Calculated properties

formula; space group; functional; worst-axis ρ_0λ [×10⁻¹⁶ Ω m²]
Sr2Cu3AgGa4; P-4m2; r2SCAN meta-GGA; 24.0